SnGe3O6 [R3] was studied in r²SCAN+rVV10, where its D_calc equals 5.053 g/cm3, its mean nearest-neighbor separation equals 1.933 Å, its lattice parameter a equals 5.032 Å, its unit-cell parameter c equals 19.44 Å, its average distance d_avg from Sn to the 3 nearest atoms equals 2.045 Å and its average distance d_avg from Ge to the 3 nearest atoms equals 1.951 Å.

Within DFT-r2SCAN, Mo2V [I4/mmm] is found to have a D_calc of 9.104 g/cm3, a mean nearest-neighbor separation of 2.671 Å, a lattice parameter a of 3.091 Å, a unit-cell parameter c of 9.269 Å and an average distance from the Mo site to its 14 nearest neighbors of 2.855 Å.

D03 Mn3Si (-3.6% uniaxial strain parallel to [001]) was studied in DFT-PBEsol (remark: doubtful), where its D_calc equals 7.511 g/cm3, its mean nearest-neighbor separation equals 2.403 Å, its minimum distance from Si to its nearest neighbors equals 2.403 Å, its first-shell Si bond distance (max.) equals 2.403 Å and its mean transverse strain ε_trans equals 1.358 %. Experimentally, unstrained Mn3Si (cubic, Fm-3m) has a density of 6.6 g/cm³.

cubic ZrO2 [Fm-3m] was studied in DFT-r2SCAN, where its D_calc equals 6.199 g/cm3, its mean nearest-neighbor separation equals 2.205 Å, its lattice parameter a equals 5.092 Å and its min. NN distance for Zr equals 2.205 Å. Measurements on it find a density of 5.9 g/cm³ (cubic, stabilised with CaO) and a = 5.07 Å (fluorite).

Al4As3BSb2 [Cm] was studied in DFT-r2SCAN, where its D_calc equals 4.209 g/cm3, its mean nearest-neighbor separation equals 2.361 Å, its lattice parameter a equals 13.39 Å, its cell length b equals 4.012 Å, its unit-cell parameter c equals 9.873 Å and its lattice angle β of the conventional cell equals 119.1 deg.

CdCu2Sr [R-3m] was studied in DFT-r2SCAN, where its D_calc equals 5.974 g/cm3, its mean nearest-neighbor separation equals 2.708 Å, its lattice parameter a equals 4.479 Å, its unit-cell parameter c equals 15.70 Å and its average distance from the Cd site to its 6 nearest neighbors equals 2.613 Å.

C4Ti3W [Amm2] was studied in DFT-r2SCAN, where its D_calc equals 5.987 g/cm3, its mean nearest-neighbor separation equals 1.995 Å, its lattice parameter a equals 3.325 Å, its cell length b equals 6.639 Å, its unit-cell parameter c equals 9.434 Å and its average distance from the Ti site to its 4 nearest neighbors equals 2.052 Å.

Within DFT-HSE06, AgGa3As2S2 [P-4m2] is found to have a D_calc of 4.905 g/cm3, a mean nearest-neighbor separation of 2.408 Å, a lattice parameter a of 3.933 Å, a unit-cell parameter c of 11.62 Å and an average distance from the S site to its 4 nearest neighbors of 2.460 Å.